Calculated properties

With r2SCAN, we obtain for the (100) surface of Zn2TiO4 (P4322) a surface energy of 1.27 J/m².
Calculations on the (551) surface plane of senarmontite (O3Sb2) with r2SCAN yield a surface energy of 0.11 J/m².
Calculations on the (311) surface plane of manganese scandium sulfide MnSc2S4 (Fd-3m) with r2SCAN yield a surface energy of 0.79 J/m².
With r2SCAN, we obtain for the (110) surface of BaZn2O3 (Cmc21) a surface energy of 0.74 J/m².
With r2SCAN, we obtain for the (001) surface plane of palladium silver antimonide Pd5Ag2Sb (I4/mmm) a surface energy of 1.30 J/m².
With r2SCAN, we obtain for the (010) surface of LaMoO4 (P21/c) a surface energy of 0.74 J/m².
With r2SCAN, we obtain for the (100) surface of Sc2GeTe4 (C2/m) a surface energy of 0.15 J/m².
With r2SCAN, we obtain for the (101) surface plane of La-Pt-Al compound La2Pt4Al3 (Cmce) a surface energy of 1.21 J/m².